Simulation summary

Compound & Symmetry & System & Functional & Remark & Ionization potential [eV] & lab value \\
\hline
HfSSe & P3m1 & sheet, 1 layer & HSE06@PBE & - & 6.19 & - \\
HfTiO$_{4}$ (hafnium titanate) & Pc & (010) surface plane, 10.5 Å thick film & optB88-vdW & - & 8.24 & - \\
CsKPtCl3Br3 & R3m & (11-20) surface, 7.5 Å film & r2SCAN+D3(BJ)-ATM & - & 6.94 & - \\
BiSbSe$_{3}$ & R3m & 2D sheet, N = 2 layers & PBE+D3(BJ) & doubtful & 5.34 & - \\
monoclinic InSe & C2/m & sheet, 4 layers & r2SCAN & - & 5.66 & - \\
Cs2Au2Br3Cl3 & Fmm2 & (110) surface, 4.0 Å film & HSE06@PBE & doubtful: the k-mesh, or the interpolation on it, may be too coarse & 6.91 & - \\
InGa2P3 & P3m1 & (11-20) surface, 5.9 Å film & PBEsol & - & 5.34 & - \\
AlN & F-43m & (110) surface, 7.8 Å film & PBE & - & 5.47 & AlN (P63mc): ionisation energy 9.5 eV (air-exposed epitaxial film, unchanged after sputter and anneal, synchrotron ARUPS) \\
AlBN$_{2}$(11$\bar{2}$0) surface & P3m1 & 4.3 Å thick film & PBE & - & 5.00 & - \\
BiTeI (bismuth telluride iodide) & P3m1 & 2D sheet, number of layers: 1 & HSEsol & doubtful & 6.08 & - \\
monoclinic copper germanium sulphide(010) surface & Cc & 11.3 Å thick film & LDA & - & 5.30 & - \\
MgHgSe$_{2}$(11$\bar{2}$0) surface & P3m1 & 4.3 Å thick film & HSE06@PBE & - & 6.49 & - \\
Hf2ZrTiN4Br4 & Fmm2 & sheet, 2 layers & HSEsol & doubtful & 7.16 & - \\
In$_{4}$GaP$_{2}$As$_{3}$(11$\bar{2}$0) surface & R3m & 4.2 Å thick film & PBE+D3 & - & 5.24 & - \\
alpha-germanium monotelluride(11$\bar{2}$0) surface & R3m & 10.4 Å thick film & RPBE & - & 4.40 & - \\
WMoTe$_{4}$ & - & 2D sheet & HSE06@PBE & - & 4.85 & - \\
InGaN$_{2}$ & - & film with its surfaces parallel to the (11$\bar{2}$0) planes, around 8 Å in thickness, indices relative to the ordered structure's axes & PBEsol & - & 5.44 & - \\
β-germanium(IV) nitride(0001) surface & - & 6.2 Å thick film & PBE & - & 6.09 & - \\
In$_{2}$GaP$_{3}$(100) surface & I$\bar{4}$m2 & 10.1 Å thick film & PBE+D3(BJ) & - & 5.15 & - \\
HgSe & - & (110) film, about 9 Å thick, with Te for the outermost Se & LDA & - & 4.91 & - \\
rock salt yttrium mononitride(001) surface & - & 22.1 Å thick film & SCAN & - & 3.37 & - \\
Ge$_{3}$C(11$\bar{2}$0) surface & P3m1 & 8.9 Å thick film & LDA & - & 4.83 & - \\
Mg$_{2}$SnS$_{3}$(10$\bar{1}$0) surface & P$\bar{3}$m1 & 16.4 Å thick film & WC & - & 3.95 & - \\
In$_{2}$BrI(010) surface & Amm2 & 7.0 Å thick film & LDA & - & 5.21 & - \\